Simulation summary

We ran ωB97M-V//PBE0-D3(BJ) on the gas-phase reaction Ti(NEtMe)4 + H2S → Ti(NEtMe)3(SH) + HNEtMe (remark: not checked against measurements; a lower saddle may have been missed; the barrier from the reactants' complex may be much higher) and found that its activation enthalpy at 298 K (one step, from separated reactants) is 10.0 kJ/mol, its Gibbs energy of activation at 298 K and 1 bar (one step, from separated reactants) is 60 kJ/mol, its Gibbs energy of activation at 500 K and 1 bar (one step, from separated reactants) is 94 kJ/mol and its Gibbs energy of activation at 700 K and 1 bar (one step, from separated reactants) is 128 kJ/mol. When the gas-phase ion-pair formation e⁻ + Se(NMe2) → Se⁻ + NMe2⁺ + e⁻ is calculated with CCSD(T)//ωB97X-D3(BJ) (remark: not checked against measurements; a ground state's spin is unsure; the ion is taken intact, though it has a lower isomer), the thermochemical threshold energy at 0 K is 9.43 eV. We ran RPBE//r²SCAN+rVV10 on H2O adsorbed on a full inhibitor layer of hexafluoroacetylacetone (enol) (bound by Hhfac → C5HO2F6* + ½ H2; 2.0 per nm²) on bare W(110) (1.48 nm² cell) (remark: r2SCAN+rVV10 missed its lab check on layers' densities and losses) and found that its molecular adsorption energy (negative if bound) is -0.42 eV. We ran DFT-r2SCAN on Ag migration by the vacancy mechanism in TiAl3 in I4/mmm (on Al's site, paired with a vacancy of Al, rich limits set by the pure elements or spontaneous vacancies, ignoring other compounds) (remark: this method missed its lab check; diffusion in real samples may be far faster) and found that its activation energy of diffusion with equilibrium vacancies (Ti-rich) is 2.88 eV and its activation energy of diffusion with equilibrium vacancies (Al-rich) is 3.46 eV. We ran r²SCAN+rVV10 on SiHCl3 adsorbed on bare Ge(100), with buckled dimers (p(2×2)) (coverage 0.78 per nm², intact) (remark: at best metastable, as a reacted form is lower in r2SCAN+rVV10) and found that its deformation energy of the surface is 0.02 eV, its deformation energy of the adsorbate is 0.04 eV, its interaction energy of the deformed adsorbate and surface is -0.54 eV, its nonlocal dispersion term of the adsorption energy is -0.33 eV, its zero-point energy change on adsorption is 0.01 eV and its highest harmonic wavenumber of the adsorbate is 2286 cm-1. When the reaction HCl(g) → HCl(surface, split or whole) on initially bare AlN(10-10), after adsorbing 4.3 HCl per nm² (0.93 nm² cell) is calculated with RPA@PBEsol//r²SCAN+rVV10 (remark: not checked against measurements), the mean reaction energy (from zero up to this coverage) is -3.37 eV. When the reaction Me-amd* → CH3CNCH3* + CH3N* on Al-terminated RuAl(100) (Me-amd: N,N'-dimethylacetamidinate) is calculated with optB88-vdW//rev-vdW-DF2 (remark: not checked against measurements), the reaction energy (each species adsorbed separately) is 0.70 eV. When gaseous Si(NEtMe)(OMe)3 (name: (ethylmethylamino)trimethoxysilane) is calculated with ωB97M-V//ωB97X-D3(BJ), the N 2p share of the orbital emptied by vertical ionization is 68 %, the H 1s share of the orbital emptied by vertical ionization is 13 %, the C 2p share of the orbital emptied by vertical ionization is 8 %, the O 2p share of the orbital emptied by vertical ionization is 6 % and the root-mean-square radius of the orbital emptied by vertical ionization is 1.6 Å. When the bound O–vacancy pair, with the vacancy on the Ti site, in dititanium nitride (Ti2N) in P42/mnm is calculated with PBEsol on rescaled r²SCAN geometries (remark: not checked against measurements), the log10 of the vacancies per host atom needed to trap half of the O (100 °C) is -6.1, the log10 of the vacancies per host atom needed to trap half of the O (400 °C) is -3.5 and the log10 of the vacancies per host atom needed to trap half of the O (800 °C) is -2.4. We ran DFT-PBEsol on layered hexagonal (held flat) Al0.75Sc0.25N with Zn on 8.33% of the cation sites and O on 8.33% of the anion sites (stress-free, one quasi-random Al32Sc12Zn4N44O4 cell) (remark: not checked against measurements) and found that its lattice constant a is 3.405 Å and its lattice constant c is 4.280 Å. We ran binary-encounter-Bethe (BEB) theory on Hartree-Fock orbitals with an ωB97M-V threshold on gaseous SnHBr (name: bromohydridotin) (remark: not checked against measurements) and found that its total electron-impact ionization cross section at 70 eV is 8.91 Å², its total electron-impact ionization cross section at 100 eV is 8.09 Å², its total electron-impact ionization cross section at 200 eV is 5.82 Å², its total electron-impact ionization cross section at 500 eV is 3.16 Å² and its total electron-impact ionization cross section at 1000 eV is 1.86 Å². When La in place of Hf paired with a vacancy of O at the 180° domain wall on (110) in polar orthorhombic (Pca21) Hf0.5Zr0.5O2 (with the tetragonal pattern reversed and the polar layers in register, cations ordered in planes that alternate along c, charge +1, defect at (0, 0, 0) and (0.25, -0.25, 0.25) of the non-polar parent's cell, 3-fold O site, one defect per 74 Å² of wall, wall moving with oxygen crossing the cation plane) is calculated with r²SCAN on r²SCAN+rVV10 geometries (remark: not checked against measurements; the defect changes its form as the wall passes; a layer can be half reversed, so the wall's places are only nominal; depends on the cell's width; a well on the path isn't counted; uncorrected for its images' field, which can attract the wall), the highest overall climb for the wall to pass the defect (easier direction) is 1.385 eV and the highest overall climb for the wall to pass the defect (harder direction) is 1.385 eV.